According to GGA-PBEsol, the Tl_Al defect (site 2 of 4) in Al8Hf3Sc (Cm) (on 1 of 24 sublattice sites) has a ΔE_sub of 1.58 eV.
According to GGA-PBEsol, the Zr_Cd defect in CdCu2SnTe4 (I-42m) (on 1 of 4 sublattice sites) (remark: doubtful) has a ΔE_sub of -0.17 eV.
At the r²SCAN level, the Ti_V defect (site 2 of 2) in V2Zr (P63/mmc) (on 1 of 24 sublattice sites) shows a ΔE_sub of 0.29 eV.
At the r2SCAN+SOC level, the Ti_Hf defect in CuGe2Hf (P4/nmm) (on 1 of 8 sublattice sites) shows a ΔE_sub of 0.37 eV.
According to BEEF-vdW, Pb substituting for Ta in TaNbW4 (P-3m1) (1 in 6) has a ΔE_sub of 3.41 eV.
At the optB86b-vdW level, the Cd_Cu defect (4-fold site) in Cu5O8Zn (I-4m2) (on 1 of 10 sublattice sites) (remark: doubtful: it includes the strain energy of another functional's geometry) shows a ΔE_sub of -0.62 eV.
According to HSE, the Se_Ge defect in GeSb2Te4 (R3m) (on 1 of 4 sublattice sites) (remark: doubtful: it includes the strain energy of another functional's geometry) has a ΔE_sub of 0.76 eV.
At the HSE06+D3(BJ) level, Bi substituting for Te in 1T-SiTe2 (P-3m1) (1 in 36) (remark: doubtful: it includes the strain energy of another functional's geometry) shows a ΔE_sub of 0.71 eV.
At the LDA level, the Hf_Al defect in B2 AlRu (Pm-3m) (on 1 of 16 sublattice sites) (remark: doubtful: it includes the strain energy of another functional's geometry) shows a ΔE_sub of -0.39 eV.
According to GGA-PBEsol, the Sn_Ga defect in CGaHf2 (R3m) (on 1 of 7 sublattice sites) (remark: doubtful) has a ΔE_sub of -0.32 eV.
At the GGA-PBEsol level, the Pt_Ir defect in Ga2Ir2LaSr (P-3m1) (on 1 of 8 sublattice sites) shows a ΔE_sub of -0.99 eV.
At the GGA-PBEsol level, the Ti_Nb defect in HfMo3Nb2 (P4/mmm) (on 1 of 8 sublattice sites) shows a ΔE_sub of 0.18 eV.